Q: What does LDA give for cubic ZnSb2 (#205)?
A: The lowest optical phonon at the zone centre (negative if imaginary) is 36.23 cm⁻¹.

Q: What does SevenNet-0 (machine-learned potential) give for orthorhombic Pd5AuSn2 (#38)?
A: The lowest optical phonon at the zone centre (negative if imaginary) is 25.37 cm⁻¹.

Q: What does EAM (force field) give for purple plague (AuAl2) (+1.6% uniaxial strain along [001])?
A: The lowest optical phonon at the zone centre (negative if imaginary) is 165.9 cm⁻¹.

Q: What does PET-MAD-S 1.6 (machine-learned potential) give for Cu2CdTiS4 (I-42m) (-0.75% biaxial strain in the (110) plane)?
A: The lowest optical phonon at the zone centre (negative if imaginary) is 56.90 cm⁻¹.

Task: estimate the PBE result for SnSi3Ge4 (Amm2) (-2% biaxial strain in the (001) plane).
Answer: lowest optical phonon at the zone centre (negative if imaginary) 40.52 cm⁻¹

Q: What does PBEsol give for hexagonal WMo2N3 (#187)?
A: The lowest optical phonon at the zone centre (negative if imaginary) is 89.85 cm⁻¹.

Task: estimate the MACE-MPA-0 (machine-learned potential) result for tetragonal TaTiO4 (#113).
Answer: lowest optical phonon at the zone centre (negative if imaginary) 86.33 cm⁻¹

Q: What does MACE-MPA-0 (machine-learned potential) give for orthorhombic Hf6ZrTaN8 (#42)?
A: The lowest optical phonon at the zone centre (negative if imaginary) is 105.8 cm⁻¹.

Task: estimate the PET-OMat-S+D3(BJ) (machine-learned potential) result for monoclinic ordered Ta0.5Nb0.5P (#7) (+2% biaxial strain in the (001) plane, other dimensions held).
Answer: lowest optical phonon at the zone centre (negative if imaginary) 126.3 cm⁻¹

Q: What does PET-OMat-S (machine-learned potential) give for cubic Rb4RuS4 (#215)?
A: The lowest optical phonon at the zone centre (negative if imaginary) is 35.20 cm⁻¹.

Task: estimate the MACE-MPA-0+D3(BJ) (machine-learned potential) result for 3R-MoSSe (-3% biaxial strain in the (0001) plane, other dimensions held).
Answer: lowest optical phonon at the zone centre (negative if imaginary) 206.4 cm⁻¹

Task: estimate the PBEsol result for hexagonal ordered Ge0.75Si0.25 (#187) (+2% uniaxial strain along [0001], other dimensions held).
Answer: lowest optical phonon at the zone centre (negative if imaginary) 50.97 cm⁻¹

Q: What does MACE-MPA-0 (machine-learned potential) give for wurtzite Si0.5Ge0.5 (#186)?
A: The lowest optical phonon at the zone centre (negative if imaginary) is 91.34 cm⁻¹.

Q: What does PBE+D3 give for trigonal Al3P2As (#156) (on the lattice of Ga3P2As)?
A: The lowest optical phonon at the zone centre (negative if imaginary) is 78.92 cm⁻¹.

Task: estimate the PBEsol result for lonsdaleite silicon (-1.5% biaxial strain in the (0001) plane).
Answer: lowest optical phonon at the zone centre (negative if imaginary) 92.92 cm⁻¹

Task: estimate the r²SCAN result for cubic Lu3PbS4 (#221).
Answer: lowest optical phonon at the zone centre (negative if imaginary) 34.36 cm⁻¹

Q: What does MACE-MPA-0 (machine-learned potential) give for rhombohedral ordered Ga0.75Al0.25Sb0.75As0.25 (#160)?
A: The lowest optical phonon at the zone centre (negative if imaginary) is 39.06 cm⁻¹.

Q: What does LDA give for tetragonal Ti2Ag (#139) (on the lattice of Zr2Ag)?
A: The lowest optical phonon at the zone centre (negative if imaginary) is 72.99 cm⁻¹.

Q: What does PBE give for trigonal GaAl5N6 (#157) (+2% biaxial strain in the (11-20) plane)?
A: The lowest optical phonon at the zone centre (negative if imaginary) is 198.4 cm⁻¹, the mean electronic relative permittivity is 4.827 and the long-wavelength refractive index (mean over directions) is 2.197.

Q: What does PBEsol give for WC-type tantalum carbide?
A: The lowest optical phonon at the zone centre (negative if imaginary) is 504.4 cm⁻¹.

Task: estimate the PBE result for orthorhombic Ga2AlPAs2 (#44).
Answer: lowest optical phonon at the zone centre (negative if imaginary) 79.49 cm⁻¹

Q: What does PBE give for cubic nickel diarsenide (#225)?
A: The lowest optical phonon at the zone centre (negative if imaginary) is 157.1 cm⁻¹.

Task: estimate the PET-OMat-S (machine-learned potential) result for orthorhombic ordered GaP0.25As0.75 (#38) (on the lattice of In4PAs3).
Answer: lowest optical phonon at the zone centre (negative if imaginary) 65.87 cm⁻¹

Q: What does PET-OMAD-S+D3(BJ) (machine-learned potential) give for trigonal AgInPCl (#156) (+1.5% biaxial strain in the (10-10) plane)?
A: The lowest optical phonon at the zone centre (negative if imaginary) is 31.17 cm⁻¹.